According to HSE06, scandium and molybdenum co-doped tetragonal-phase ZrO2 (P42/nmc), at 12.5% and 6.25% of cation sites, respectively (unstressed, disorder represented by a single Zr26Sc4Mo2O64 quasirandom cell) (remark: the same calculation in r2SCAN+rVV10 missed its lab check) has a ⟨ε^S⟩, static relative permittivity of 38.6, a lowest principal static dielectric constant at constant strain of 22.6, an intermediate principal component of the static permittivity tensor (clamped) of 43.1 and a largest eigenvalue of the static dielectric tensor at fixed strain of 50.0.
At the LDA level, (Y, W) co-doped rutile TiO2 with 2 Y and 1 W on Ti sites in 16 formula units (lowest-energy ordering found, stress-free lattice, symmetry P1, ideal rutile axes chosen so that a ≤ b, single domain, mechanically clamped response at 0 K) (remark: the same calculation in r2SCAN+rVV10 missed its lab check; the rutile cell can't hold a distortion that may lower it; the cell is polar, so this may be a frozen ferroelectric's response; undoped rutile TiO2 comes out much too soft) shows a Tr(ε_static)/3 of 154, a static εr (E ∥ a) of 132, a static dielectric constant along b of 122 and a c-axis static dielectric constant of 209.
According to PBEsol, (V, Li) co-doped rutile TiO2 with 3 V and 1 Li on Ti sites in 16 formula units (lowest-energy ordering found, stress-free lattice, symmetry P1, ideal rutile axes chosen so that a ≤ b, single domain, mechanically clamped response at 0 K) (remark: the same calculation in r2SCAN+rVV10 missed its lab check; functionals disagree on whether it's polar; the cell is polar, so this may be a frozen ferroelectric's response; undoped rutile TiO2 comes out much too soft) has a Tr(ε_static)/3 of 158, a static εr (E ∥ a) of 139, a static dielectric constant along b of 150 and a c-axis static dielectric constant of 186.
At the LDA level, tetragonal (P42/nmc) Hf0.5Zr0.5O2 with Al on 3.12% of the cation sites and P on 3.12% of the cation sites (stress-free, one quasi-random Hf15Zr15AlPO64 cell) (remark: the same calculation in r2SCAN+rVV10 missed its lab check; the cell is held, and may deform if free) shows a ⟨ε^S⟩, static relative permittivity of 44.6, a lowest principal static dielectric constant at constant strain of 24.2, an intermediate principal component of the static permittivity tensor (clamped) of 46.0 and a largest eigenvalue of the static dielectric tensor at fixed strain of 63.5.
According to PBEsol, rock-salt-structured SrO with Sr-site Be substitution (2 in 16 f.u.) (1 SQS cell, unstressed, sp. gr. P-1, apc ≤ bpc ≤ cpc, monodomain, 0 K, const. strain) (remark: the same calculation in r2SCAN+rVV10 missed its lab check) has a Tr(ε_static)/3 of 15.7, a static εr (E ∥ a) of 15.5, a static dielectric constant along b of 15.2 and a c-axis static dielectric constant of 16.4.
At the HSE06 level, tetragonal (P42/nmc) Hf0.5Zr0.5O2 with Tb on 6.25% of the cation sites and compensating vacancies on 1.56% of the O sites (stress-free, one quasi-random Hf15Zr15Tb2O63 cell) (remark: the same calculation in r2SCAN+rVV10 missed its lab check; functionals disagree widely) shows a ⟨ε^S⟩, static relative permittivity of 52.0, a lowest principal static dielectric constant at constant strain of 21.1, an intermediate principal component of the static permittivity tensor (clamped) of 61.3 and a largest eigenvalue of the static dielectric tensor at fixed strain of 73.5.
According to r²SCAN+rVV10, (Al, P) co-doped monoclinic Hf0.5Zr0.5O2 (P21/c) with 6.25% Al and 6.25% P on the cation sites (unstressed, disorder represented by a single Hf14Zr14Al2P2O64 quasirandom cell) (remark: a more distorted form of the stress-free monoclinic phase is lower) has a ⟨ε^S⟩, static relative permittivity of 17.5, a lowest principal static dielectric constant at constant strain of 15.0, an intermediate principal component of the static permittivity tensor (clamped) of 17.4 and a largest eigenvalue of the static dielectric tensor at fixed strain of 20.1.
At the LDA level, perovskite SrZrO3 with 1 Zr replaced by In and 1 O by F in a supercell of 8 formula units (lowest-energy config. found, stress = 0, SG P1, pseudocubic a ≤ b ≤ c, single domain, 0 K, const. strain) (remark: the same calculation in r2SCAN+rVV10 missed its lab check) shows a Tr(ε_static)/3 of 28.2, a static εr (E ∥ a) of 26.5, a static dielectric constant along b of 26.4 and a c-axis static dielectric constant of 31.7.
According to r2SCAN, the P21/c monoclinic phase of Hf0.25Zr0.75O2 with Ga dopants at 12.5% of cation sites and charge-neutralizing O vacancies at 3.12% of sites (unstressed, disorder represented by a single Zr21Hf7Ga4O62 quasirandom cell) has a ⟨ε^S⟩, static relative permittivity of 18.7, a lowest principal static dielectric constant at constant strain of 16.4, an intermediate principal component of the static permittivity tensor (clamped) of 19.0 and a largest eigenvalue of the static dielectric tensor at fixed strain of 20.8.
According to r2SCAN, strontium and niobium co-doped tetragonal-phase HfO2 (P42/nmc), at 6.25% and 12.5% of cation sites, respectively (unstressed, disorder represented by a single Hf26Nb4Sr2O64 quasirandom cell) (remark: the same calculation in r2SCAN+rVV10 missed its lab check; the tetragonal cell is distorted, and is tetragonal only on average; linear only in small fields; functionals disagree widely) has a ⟨ε^S⟩, static relative permittivity of 39.4, a lowest principal static dielectric constant at constant strain of 19.0, an intermediate principal component of the static permittivity tensor (clamped) of 44.4 and a largest eigenvalue of the static dielectric tensor at fixed strain of 54.9.
According to LDA, (Lu, Ta) co-doped rutile TiO2 with 1 Lu and 1 Ta on Ti sites in 16 formula units (single-domain Cm phase, lowest-energy configuration sampled, clamped at its stress-free lattice, 0 K, parent rutile axes ordered a ≤ b) (remark: the same calculation in r2SCAN+rVV10 missed its lab check; the rutile cell can't hold a distortion that may lower it; functionals disagree on how polar it is; the cell is polar, so this may be a frozen ferroelectric's response; undoped rutile TiO2 comes out much too soft) has a Tr(ε_static)/3 of 570, a static εr (E ∥ a) of 271, a static dielectric constant along b of 271 and a c-axis static dielectric constant of 1180.
At the r2SCAN level, Ge-doped t-Hf0.75Zr0.25O2 (P42/nmc, 3.12% Ge on cation sites) (unstressed, disorder represented by a single Hf23Zr8GeO64 quasirandom cell) (remark: the same calculation in r2SCAN+rVV10 missed its lab check; functionals disagree widely) shows a ⟨ε^S⟩, static relative permittivity of 93.9, a lowest principal static dielectric constant at constant strain of 17.9, an intermediate principal component of the static permittivity tensor (clamped) of 113.5 and a largest eigenvalue of the static dielectric tensor at fixed strain of 150.4.
According to HSE06, the P21/c monoclinic phase of HfO2 with Tb dopants at 6.25% of cation sites and charge-neutralizing O vacancies at 1.56% of sites (unstressed, disorder represented by a single Hf30Tb2O63 quasirandom cell) has a ⟨ε^S⟩, static relative permittivity of 16.8, a lowest principal static dielectric constant at constant strain of 14.5, an intermediate principal component of the static permittivity tensor (clamped) of 17.2 and a largest eigenvalue of the static dielectric tensor at fixed strain of 18.8.
According to r²SCAN+rVV10, tetragonal (P42/nmc) HfO2 with Ho on 12.5% of the cation sites and compensating vacancies on 3.12% of the O sites (stress-free, one quasi-random Hf28Ho4O62 cell) (remark: this method missed its lab check; the tetragonal cell is distorted, and is tetragonal only on average; the cell is held, and may deform if free) has a ⟨ε^S⟩, static relative permittivity of 32.7, a lowest principal static dielectric constant at constant strain of 28.9, an intermediate principal component of the static permittivity tensor (clamped) of 31.8 and a largest eigenvalue of the static dielectric tensor at fixed strain of 37.5.
At the r2SCAN level, vacancy-compensated HfO2:Y (space group P42/nmc, 12.5 at.% Y on a cation basis, 3.12% of O sites empty, dopants successively filling neighboring cation planes ⊥ b of the polar phase) (variable-cell relaxation to zero stress, Hf28Y4O62 supercell) (remark: the same calculation in r2SCAN+rVV10 missed its lab check; the tetragonal cell is distorted, and is tetragonal only on average) shows a ⟨ε^S⟩, static relative permittivity of 26.8, a lowest principal static dielectric constant at constant strain of 22.6, an intermediate principal component of the static permittivity tensor (clamped) of 26.5 and a largest eigenvalue of the static dielectric tensor at fixed strain of 31.3.
According to PBEsol, strontium and niobium co-doped tetragonal-phase HfO2 (P42/nmc), at 3.12% and 6.25% of cation sites, respectively (unstressed, disorder represented by a single Hf29Nb2SrO64 quasirandom cell) (remark: the same calculation in r2SCAN+rVV10 missed its lab check; the tetragonal cell is distorted, and is tetragonal only on average) has a ⟨ε^S⟩, static relative permittivity of 31.2, a lowest principal static dielectric constant at constant strain of 24.4, an intermediate principal component of the static permittivity tensor (clamped) of 32.9 and a largest eigenvalue of the static dielectric tensor at fixed strain of 36.4.